formula & case & functional & remark & result \\
\hline
clean Si(001)-2×1 & band of the antisymmetric Si-Cl stretch of Cl bonded to Si (one mode per cell) at the reacting site after the step SiH2Cl2(g) → SiHCl2* + H* (at neighbouring atoms of two dimers in one row (bare Ge and bare Ge)), 2.4 nm² cell & rev-vdW-DF2 & not checked against measurements; the product may have lower forms & infrared intensity (per cell, field normal to the surface) 15 km/mol \\
gaseous SiH2(SMe2) & name: (dimethyl sulfide)dihydridosilicon & r2SCAN-D4//ωB97X-D3(BJ) & not checked against measurements & vertical ionization energy 7.43 eV; adiabatic ionization energy 6.80 eV; adiabatic electron affinity (the anion is in loosely held pieces) 0.32 eV; anion vertical detachment energy (the anion is in loosely held pieces) 1.67 eV \\
the gas-phase dissociative ionization e⁻ + nBuSH → CH3CH2CH2CH2S⁺ (rearranged) + H + 2 e⁻ & parent molecule: 1-butanethiol & r2SCAN-D4//ωB97X-D3(BJ) & not checked against measurements & thermochemical threshold energy at 0 K 9.71 eV \\
amorphous InGaZnO4 (cooled at 3 K/ps) & O atom (bonded to 1 In, 2 Ga and 1 Zn; 2.44 Å from the defect) at interstitial H (charge -1; as H on metal; nearest metals Ga at 1.7 Å, Zn at 1.9 Å, Ga at 2.4 Å, Ga at 2.6 Å and Ga at 3.2 Å) & r2SCAN & such values missed their lab check; a learned potential made the glass; usually not the lowest form at this charge & quadrupole coupling C_Q of ¹⁷O 0.74 MHz; field-gradient asymmetry η 0.50 \\